Calculated properties

| crystal | space group | theory | result |
|---|---|---|---|
| Sr3Mg2Bi4 | C2/m, #12 | r2SCAN+rVV10 | mean atoms-in-molecules (AIM) basin volume for Sr 21.9 Å^3; mean atoms-in-molecules (AIM) basin volume for Mg 8.6 Å^3; mean atoms-in-molecules (AIM) basin volume for Bi 53.9 Å^3 |
| Gd(NO3)(OH)2 | P21 | r2SCAN+rVV10 | abs(CQ) for N 0.404 MHz; highest ν_NQR(N) 0.392 MHz |